First-principles data

DFT (r2SCAN) run on MnFeAl4 (P4/mmm) finished: average DOS within approximately ±0.4 eV of the Fermi level = 0.348 states/eV per atom, spin polarisation of the electronic states near the Fermi level = -28.76 %, largest local magnetic moment (spin contribution) = 2.566 Bohr magnetons
hybrid DFT (HSE06) run on triclinic Pd5Se (P-1) finished: average DOS within approximately ±0.4 eV of the Fermi level = 0.493 states/eV per atom